First-principles data

compound	system	theory	remark	ε(+4/+3) − E_VBM, a-InGa3Zn2O8 [eV]
V_O–2H complex near the interface of a-Al2O3 on a-InGa3Zn2O8	distance from interface 1 into the amorphous InGa3Zn2O8: 4.9 Å	DFT (r2SCAN)	one site in one model; one charge is only metastable; the glass itself may hold the carrier; the passivant doesn't stay bonded at the defect; a nearby site is lower; a lower state of another sort isn't counted; includes a wider rearrangement of the stack; an unsure charge correction; the same calculation in HSE06 missed its lab check	1.73